Simulation summary

With transition-state theory on r2SCAN+rVV10, we obtain for tricarbonyl(cycloheptatriene)molybdenum adsorbed on non-crystalline SiO₂ with 4.1 surface OH groups per square nanometer (10 Pa gas pressure, 1.45 nm² cell) (remark: not checked against measurements; one patch of a glass that a learned potential made; the slab has a lower form) a log10 of the equilibrium fractional coverage by the intact molecule at 250 °C, ignoring reactions of -5.0.
Calculations on an O atom (bonded to 1 In and 2 Ga; 2.67 Å from the defect) at an O vacancy holding two H (charge 0; as two H on metals; the missing O was bonded to 2 In, 1 Ga and 1 Zn; nearest metals Ga at 1.7 Å, Zn at 2.1 Å, In at 2.5 Å, In at 2.8 Å and Ga at 2.9 Å) in amorphous InGaZnO4 of low density (5.53 g/cm³) with DFT (r2SCAN) (remark: not checked against measurements; a learned potential made the glass; with the core hole its sign may differ) yield an initial-state chemical shift of the O 1s binding energy from its mean in the defect-free film of 0.66 eV and a defect-induced initial-state shift in the O 1s binding energy of the same atom of -0.19 eV.
With transition-state theory on r2SCAN+rVV10, we obtain for the etch step Cl2(g) → Cl (on a further Si) + Cl (on a further Si), with the surface's Si-Si and Si-Si and Si-H parted (the first reaction of Cl2 near the Si-Si back bond of (*Si)2SiCl2; once the site has reacted with 1 HCl) on Si(111) with one H on each top Si atom (1.15 nm² surface cell) (remark: this method missed its lab check on barriers; another bond may react more easily) a lg(r/s⁻¹) per free surface site at 25 °C, starting from the gas at a pressure of 1 Torr of -3.7, a lg(r/s⁻¹) per free surface site at 250 °C, starting from the gas at a pressure of 1 Torr of -0.7, a lg(r/s⁻¹) per free surface site at 600 °C, starting from the gas at a pressure of 1 Torr of 1.1, a log10 of the rate constant (s⁻¹) from the adsorbed state at 25 °C of 2.3, a log10 of the rate constant (s⁻¹) from the adsorbed state at 250 °C of 6.8 and a log10 of the rate constant (s⁻¹) from the adsorbed state at 600 °C of 9.3.
With transition-state theory on optB88-vdW//r2SCAN+rVV10, we obtain for the reaction [C6H17N2Si]* + HfCp(NMe2)3 → NMe2* + [C6H17N2Si]Hf(C5H5)(NMe2)2* (HfCp(NMe2)3 = (cyclopentadienyl)tris(dimethylamido)hafnium) at a full inhibitor layer of bis(dimethylamino)dimethylsilane (bound by SiMe2(NMe2)2 → SiC6H17N2* + ½ H2; 1.9 per nm²) on bare Ru(0001) slab (10 Pa gas pressure, 1.57 nm² cell) (remark: not checked against measurements; a structure isn't fully relaxed; from a constrained structure, not a true saddle; the final products' energy is unknown; with estimated vibrations) a common logarithm of the net per-site reaction rate in s⁻¹ at 150 °C, competition from other reactions ignored of -35.7, a common logarithm of the net per-site reaction rate in s⁻¹ at 250 °C, competition from other reactions ignored of -30.2 and a common logarithm of the net per-site reaction rate in s⁻¹ at 350 °C, competition from other reactions ignored of -26.5.